Simulation summary

Calculations on Np-237 Mossbauer data on sodium dineptunate (space group C2/m, #12) with r2SCAN yield a mean isomer shift δ with respect to NpAl2 of -54 mm/s.